Simulation summary

MoAs (molybdenum monoarsenide) (space group I41md), P atom occupying an As lattice site (PAs), 10% P-doped, under +0.5% (001) epitaxial strain
functional: PBEsol
electronic density of states near the Fermi level (within about 0.4 eV): 0.643 states/eV per atom

TaMoS2Se2 (space group P3m1), neutral Se-on-S antisite (next to 3 Mo), 24-atom cell
functional: PBE+D3(BJ)
electronic density of states near the Fermi level (within about 0.4 eV): 0.359 states/eV per atom

strontium copper phosphide (SrCuP) (space group P63/mmc), Zn atom occupying a Cu lattice site (ZnCu), 1 in every 8 substituted
functional: PW91
electronic density of states near the Fermi level (within about 0.4 eV): 0.221 states/eV per atom

TiTaGe2Si2 (space group F222)
functional: PBE
electronic density of states near the Fermi level (within about 0.4 eV): 0.305 states/eV per atom

TiSi (titanium monosilicide) (space group Cmmm), Zr atom occupying a Ti lattice site (ZrTi), dopant: Zr, 25%
functional: rev-vdW-DF2
electronic density of states near the Fermi level (within about 0.4 eV): 0.558 states/eV per atom

YRu2Si2 (space group I4/mmm)
functional: PBEsol
electronic density of states near the Fermi level (within about 0.4 eV): 0.490 states/eV per atom

δ′-niobium nitride (space group P63/mmc), S atom occupying a N lattice site (SN), 1 in every 18 substituted
functional: PBE
electronic density of states near the Fermi level (within about 0.4 eV): 0.231 states/eV per atom

CuTe (copper monotelluride), sheet
functional: LDA
electronic density of states near the Fermi level (within about 0.4 eV): 0.322 states/eV per atom